Calculations on the reaction BHOC(CF3)(CHC(CF3)(O))* → BOC(CF3)(CHC(CF3)(O))* + H* on Rh(100) with rev-vdW-DF2 yield a B-H distance in the transition state (breaking bond) of 1.77 Å, a magnitude of the transition state's imaginary frequency (rigid slab) of 449 cm-1, a net Bader charge on the adsorbate in the transition state of -0.83 e and a zero-point correction to the forward barrier of -0.06 eV.

Calculations on silicon (100) surface, initially bare with p(2×2) buckled dimers, with 10.2 × 10¹⁴ S atoms/cm² adsorbed (1.18 nm² cell) with HSE06//r²SCAN+rVV10 (remark: a rebuilt layer, which a real surface needn't reach; r2SCAN+rVV10 missed its lab check on level shifts) yield a shift of the vacuum level from the unmodified surface (against the potential deep in the slab) of 0.81 eV.

With r²SCAN on HSE06 geometries, we obtain for a complex of a lithium interstitial and an yttrium-for-hafnium substitution in baddeleyite-type HfO2 (charge -1, spin 1/2, about C1 symmetry, nucleus: Hf with 7 O at 2.06 to 2.27 Å and 1 Li at 2.44 Å, with the most spin) (remark: this charge is never the stable one) a net spin on the atom (in its Voronoi cell) of 0.265 electrons.

Calculations on interstitial H in amorphous In-Si-O with an In/Si atomic ratio of 5/1 (155-atom sample no. 5) with DFT (r2SCAN) (remark: a learned potential made the glass; not checked against measurements) yield a mean energy over all O sites, relative to the most stable form found (charge +1) of 0.91 eV and a standard deviation of the energy over all O sites (charge +1) of 0.42 eV.

Calculations on an O atom (in C4H13N2OV; bonded to H and V; accepting 2 H bonds from O) of the adsorbed product of the step O-V(NMe2)3* + H2O → O-V(NMe2)2(OH)* + HNMe2 (earlier: V(NMe2)4 binds at O-H and loses NMe2 as HNMe2) on α-cristobalite SiO2(101) surface with 4.9 single silanol groups per nm² (coverage 0.61 per nm²) with r²SCAN+rVV10 (remark: the product may have lower forms) yield a bond length O-H of 0.96 Å, a bond length O-V of 1.89 Å, a shortest hydrogen-bond length from H to its acceptor (accepted from O) of 1.77 Å and a height above the adsorbate-free surface's top heavy atom of 1.4 Å.

Calculations on cleavage through a sheet of Sn on Mo sites in the (100) plane of Mo (Im-3m, no. 229) (2.52 Sn per nm² or 1 per 4 primitive cells of the plane, neutral cell, cut between atomic planes 1.58 Å apart) with PBEsol on rescaled r²SCAN geometries (remark: not checked against measurements; may be of another magnetic state) yield a change in the rigid work of separation per Sn atom (from the pure crystal's) of -2.71 eV, a peak traction (in rigid separation, estimated at r2SCAN's peak opening) of 37.0 GPa and a relative change in the peak traction (from the pure crystal's, estimated at r2SCAN's peak opening) of -12.4 %.

Calculations on Pca2₁ ZrO2 with 6.25% Mg on cation sites, compensated by vacancies on 3.12% of O sites (clamped to the polar phase's (001) plane at -2% biaxial strain, in its own lowest orientation, one quasi-random Zr30Mg2O62 cell) with r²SCAN+rVV10 yield an effective coordination number of Mg of 5.4, a mean bond length of Mg of 2.084 Å, an effective coordination number of Zr of 6.5, a mean bond length of Zr of 2.134 Å, an effective coordination number of O of 3.4 and a mean bond length of O of 2.131 Å.

Calculations on an O atom (bonded to 3 In; 2.85 Å from the defect) at an O vacancy (charge 0; the missing O was bonded to 2 In and 1 Ga; nearest metals Ga at 1.5 Å, In at 1.9 Å, In at 2.4 Å, In at 3.2 Å and Ga at 3.3 Å) in a-InGaO (In:Ga = 2:1) with DFT (r2SCAN) (remark: not checked against measurements; a learned potential made the glass; with the core hole its sign may differ) yield an initial-state O 1s binding-energy shift (relative to its element's mean in the defect-free film) of 0.03 eV and an initial-state O 1s binding-energy shift (relative to the same atom without the defect) of 0.06 eV.

Calculations on a molybdenum interstitial in GaAs (in its lowest form at each charge) with DD-r²SCAN yield a transition level above valence band (+2/+1) of 0.35 eV, a pressure coefficient of the transition level's height above the valence band (+2/+1) of -22 meV/GPa and a pressure coefficient of the transition level's depth below the conduction band (+2/+1) of 136 meV/GPa.

Calculations on the recoil ejection of O from the surface of initially bare TiN(100), then modified (added O: 11.2 per nm²) (kick along the outward normal to the O atom, which has 2 O-Ti bonds to the surface and is outermost, 0.71 nm² cell at 0 K) with PBEsol on r²SCAN geometries (remark: not checked against measurements) yield a frozen-atom removal energy (to take neutral O far away with every atom frozen) of 8.96 eV.

With ωB97M-V/SMD//B3LYP-D4, we obtain for the aqueous oxidation of the In-P bond of In(OH)2(H2O)-PH2 (a cluster model of InP) by H2O2 (4 further explicit waters, etchant at 1 mol/L, multistep oxidation) (remark: this method missed its lab check; probably too high, as this functional overestimates saddles with a long O-O bond; includes the metal's uptake of water; the metal may hold too few waters) a Gibbs energy of the first transition state relative to the separated reactants (P-O forms, O-O breaks and 2 H transfers, 25 °C) of 102.3 kJ/mol.

With ωB97M-V//ωB97X-D3(BJ), we obtain for the gas-phase dissociation MoO2(NMe2)⁺ → MoO2 + NMe2⁺ (rearranged) (remark: not checked against measurements) a dissociation energy at 0 K of 1.49 eV.

Calculations on a complex of a nitrogen-for-oxygen substitution and an aluminum-for-silicon substitution in hafnon (HfSiO4) (charge +3, spin 1/2, about C1 symmetry, nucleus: N with 1 O at 1.16 Å, part of the defect and with the most spin) with PBEsol on HSE06 geometries yield an isotropic ¹⁴N hyperfine coupling a of 10.5 MHz, an axial ¹⁴N hyperfine coupling b (A∥ = a + 2b) of 38.2 MHz, a quadrupole coupling eQVzz/h of ¹⁴N of 6.41 MHz and a net spin on the atom (in its Voronoi cell) of 0.667 electrons.

With rev-vdW-DF2//r²SCAN+rVV10, we obtain for bromine-modified β-Si3N4(10-10), obtained from the clean surface by replacing 2.3 N/nm² with 3 Br apiece (1.32 nm² cell) (remark: a rebuilt layer, which a real surface needn't reach) a shift of the vacuum level from the unmodified surface (against the potential deep in the slab) of -0.10 eV.

With HSE06 on r²SCAN geometries, we obtain for a Zn atom (neighbours O at 1.93, 1.95 and 1.98 Å; H at 1.65 Å; nearest metal Zn at 2.77 Å; 1.65 Å from the defect) at interstitial H (charge -1; as H on metal; nearest metals Zn at 1.7 Å, In at 2.0 Å, Zn at 2.7 Å, In at 2.8 Å and Zn at 2.9 Å) in a-InZnO (In:Zn = 1:2) (remark: such values missed their lab check; a learned potential made the glass; usually not the lowest form at this charge; includes a lasting rearrangement of the glass) a quadrupole coupling C_Q of ⁶⁷Zn of 13.6 MHz and a field-gradient asymmetry η of 0.11.

With r²SCAN on HSE06 geometries, we obtain for a complex of a tungsten-for-hafnium substitution and an aluminum-for-hafnium substitution in ordered Hf0.5Zr0.5O2 (Pc, no. 7) (polar orthorhombic phase, Hf and Zr in alternate (001) planes, charge -1, spin 1, about C1 symmetry, nucleus: Hf with 7 O at 2.05 to 2.26 Å, 3.54 Å from the atom with the most spin) (remark: hardly checked against measurements for such a metal; the isotropic part lacks core polarization) an isotropic ¹⁷⁷Hf hyperfine coupling a of 3.47 MHz and an axial ¹⁷⁷Hf hyperfine coupling b (A∥ = a + 2b) of 0.23 MHz.